Calculations on Cr2GaC MAX phase [P6_3/mmc] with PBEsol yield a volume of 11 Å3/atom.
With r²SCAN+rVV10, we obtain for Bi2ClF5 [P2_1/m] a crystallographic density Dx of 7.35 g cm⁻³, an energy relative to competing phases of 30 meV atom⁻¹ and a cohesive energy of 3.76 eV/atom.
Calculations on Ni3Fe2(SeO3)6·2H2O [P-1] with r²SCAN+U+rVV10 yield an exfoliation energy of 38.7 meV/Å^2.
Calculations on La12Co6Te [Im-3] with PBEsol+DMFT at 600 K with a fixed double counting, paramagnetic yield a charge gap of the paramagnetic DMFT solution of 0.0 eV, a mass renormalisation factor within DMFT of 1.16, a linear specific-heat coefficient γ (DMFT, per f.u.) of 77.6 mJ/(mol K²), a largest equal-time local moment along one axis in DMFT of 1.44 Bohr magnetons and a maximum persistent local magnetic moment along one axis in the paramagnetic state (DMFT) of 0.19 Bohr magnetons.
Calculations on alpha-LiMgP with HSE06 yield a calculated direct gap Eg^dir of 3.32 eV.
With MS2, we obtain for indium tin antimonide (InSn2Sb) [I-42d] a calculated energy band gap of 0.0 eV.
Calculations on silver tin fluoride (AgSnF6) [P-1] with r²SCAN yield a crystallographic density Dx of 4.87 g cm⁻³, an energy relative to competing phases of -33 meV atom⁻¹ and a cohesive energy of 3.56 eV/atom.
Calculations on sodium iron aluminum oxide (Na4Fe3AlO8) [P1] with r²SCAN yield a K0 of 79 GPa.
With diffusion Monte Carlo on cohesion (with LDA's fixed nodes), we obtain for Ca4AsCl5 [Cmmm] an E_coh (DMC) of 4.10 eV/atom.
Calculations on InSiTe3 [P-31m] with G0W0 with the Wannier-Mott model (from r²SCAN) yield a lowest direct excitonic transition energy from G₀W₀ and the Bethe–Salpeter equation of 1.31 eV.
Calculations on zirconium titanium carbide (ZrTiC) [Imma] with r²SCAN yield a crystallographic density Dx of 5.43 g cm⁻³, an energy relative to competing phases of 34 meV atom⁻¹, a cohesive energy of 6.71 eV/atom and a total DOS at the Fermi energy of 0.34 per eV per atom.
With r²SCAN, we obtain for Ba2ScO4 [I4/mmm] a volume of 17 Å3/atom.
With HSE06, we obtain for AgZnPS4 [Pna2_1] a HSE06 Young's modulus of 51 GPa, a shear modulus G of 20 GPa, a modulus of volume elasticity of 36 GPa, a G_min of 16.5 GPa and a linear-to-volume compressibility ratio β_min/βV of 29.9 %.
With r²SCAN, we obtain for zirconium titanium lead nitride (Zr3TiPb2N2) [P3m1] a volume of 17 Å3/atom.
With HSE06, we obtain for InTeS [P2_1/c] a calculated energy band gap of 0.5 eV.
Calculations on an intermetallic MnZnGa(10-12) slab [P6_3/mmc] with r²SCAN yield a work function Φ of 4.4 eV.